Calculated properties

Q: What does DFT-r2SCAN give for B₂Ba₂O₆Sr in C2/m, No. 12 (300 K)?
A: The upper cut-off frequency enclosing 50% of the integrated spectral thermal conductivity κ(ω) is 46 1/cm and the upper cut-off frequency enclosing 90% of the integrated spectral thermal conductivity κ(ω) is 171 1/cm.

Task: estimate the DFT-r2SCAN result for α-F₄OU.
Answer: optical dielectric constant 2.57, refractive index n 1.60, optical birefringence 0.037, reflectance R (hν < Eg) 0.054, electronic polarizability αe 8.00 Å³ per formula unit and highest LO frequency of the IR-active modes 924 1/cm

Task: estimate the DFT-r2SCAN result for BaCa₆O₁₇P₄ in R3̄m, No. 166.
Answer: frequency of the strongest Raman-active phonon 978 1/cm, % of total integrated Raman intensity in the dominant peak 26, absolute Raman efficiency of the dominant peak 31 ×10⁻⁹ per cm per sr, Raman efficiency summed over all modes 120 ×10⁻⁹ per cm per sr and mean optical dielectric constant 2.90

Q: What does PBEsol + spin-orbit coupling give for Pb₃Sr₂ in P4/mbm, No. 127?
A: The TCR at 300 K is 0.34 % per K, the 77 K resistivity is 20 μΩ-cm, the electrical resistivity ρ at 300 K of a 8 nm wire oriented along the most favourable of the three axes is 110 μΩ-cm, the current-weighted average electron MFP ⟨ℓ⟩ at 300 K is 3.4 nm, the Drude momentum relaxation time at 300 K is 6.3 fs and the κe (Wiedemann–Franz, 300 K) is 8.6 W/mK.

Q: What does DFT-r2SCAN give for ClEuF in P4/nmm, No. 129 (600 K)?
A: The upper cut-off frequency enclosing 50% of the integrated spectral thermal conductivity κ(ω) is 55 1/cm and the upper cut-off frequency enclosing 90% of the integrated spectral thermal conductivity κ(ω) is 231 1/cm.

Task: estimate the r2SCAN and HSE06 result for Ca3Fe2N4 in Imm2.
Answer: highest LO frequency of the IR-active modes 870 1/cm

Q: What does DFT-r2SCAN give for F₂K₃NaO₆P₂ in P3̄m1, No. 164?
A: The electron–LO-phonon coupling constant αe is 4.02, the binding energy of the electron polaron is 172 meV, the polaronic electron mass is 1.4 m_e, the hole polaron coupling constant (Froehlich alpha) is 10.3 and the effective LO phonon energy ħω_LO is 40 meV.

Q: What does DFT-r2SCAN give for wurtz-kesterite Ag₂S₄SiZn?
A: The elastic constant C44 is 18.0 GPa, the elastic constant C55 is 20.9 GPa, the elastic constant C66 is 17.3 GPa, the elastic constant C15 is 1.2 GPa, the elastic constant C25 is 0.2 GPa and the elastic constant C35 is 1.7 GPa.

Task: estimate the r2SCAN+rVV10 and r2SCAN result for In(TeO3)F in P21/c.
Answer: electron–LO-phonon coupling constant αe 3.13, binding energy of the electron polaron 180 meV, polaronic electron mass 2.4 m_e, hole polaron coupling constant (Froehlich alpha) 6.07 and effective LO phonon energy ħω_LO 55 meV

Task: estimate the DFT-r2SCAN result for BaCaAl4O8 in Imm2 (at 300 K).
Answer: cubic anharmonic force as a percentage of the harmonic force at classical thermal displacements 15, percentage of the inverse lifetime of heat-carrying phonons due to four-phonon collisions 8 and percentage of lattice thermal conductivity from wave-like tunnelling 9

Q: What does HSE06 + spin-orbit coupling give for holes in LiBa4CuO4(CO3)2 in I-42m?
A: The (S²σ/τ)_max at T = 300 K is 8.0 ×10¹⁰ W/(m K² s), the (S²σ/τ)_max at T = 600 K is 14 ×10¹⁰ W/(m K² s) and the (S²σ/τ)_max at T = 900 K is 21 ×10¹⁰ W/(m K² s).

Task: estimate the r2SCAN + spin-orbit coupling result for electrons in chalcopyrite InAlAs2 in I-42d.
Answer: (S²σ/τ)_max at T = 300 K 4.4 ×10¹⁰ W/(m K² s), (S²σ/τ)_max at T = 600 K 26 ×10¹⁰ W/(m K² s) and (S²σ/τ)_max at T = 900 K 63 ×10¹⁰ W/(m K² s)